Q: What does DFT (r2SCAN) give for LaNi2AsP [P4/nmm]?
A: The density of electronic states at εF is 0.37 per eV per atom.

Task: estimate the DFT (r2SCAN) result for ErTc2 [P6_3/mmc, No. 194].
Answer: density of electronic states at εF 1.12 per eV per atom

Q: What does DFT (r2SCAN) give for YTiFe4 [F-43m]?
A: The density of electronic states at εF is 0.36 per eV per atom.

Q: What does DFT (r2SCAN) give for La5ZnIn4 [P4/mmm]?
A: The density of electronic states at εF is 0.61 per eV per atom.

Q: What does r2SCAN+rVV10 give for Y8GeTe3S3 [R-3m, No. 166]?
A: The density of electronic states at εF is 0.40 per eV per atom.

Task: estimate the DFT (r2SCAN) result for Sc6Zn5 [Immm, No. 71].
Answer: density of electronic states at εF 0.88 per eV per atom

Q: What does DFT (r2SCAN) give for Ti5B6 [Cmmm, No. 65]?
A: The density of electronic states at εF is 0.36 per eV per atom.

Task: estimate the DFT (r2SCAN) result for Y2Pd2Sn [C2/c, No. 15].
Answer: density of electronic states at εF 0.40 per eV per atom

Q: What does DFT (r2SCAN) give for La3Pd7Ge2 [I4/mmm, No. 139]?
A: The density of electronic states at εF is 0.54 per eV per atom.

Q: What does DFT (r2SCAN) give for CsPa2O6 [Fd-3m, No. 227]?
A: The density of electronic states at εF is 0.58 per eV per atom.

Task: estimate the DFT (r2SCAN) result for Sc6O5 [C2/m].
Answer: density of electronic states at εF 0.47 per eV per atom

Task: estimate the DFT (r2SCAN) result for CaGa2Al [Cmcm].
Answer: density of electronic states at εF 0.34 per eV per atom

Q: What does DFT (r2SCAN) give for TiPtAl [P6_3/mmc, No. 194]?
A: The density of electronic states at εF is 0.36 per eV per atom.

Q: What does DFT (r2SCAN) give for LuCuSn [P63/mmc]?
A: The density of electronic states at εF is 0.31 per eV per atom.

Task: estimate the DFT (r2SCAN) result for Ti5Ge2As2 [Cmce, No. 64].
Answer: density of electronic states at εF 0.33 per eV per atom

Q: What does DFT (r2SCAN) give for LaRh2B [P6_222, No. 180]?
A: The density of electronic states at εF is 0.44 per eV per atom.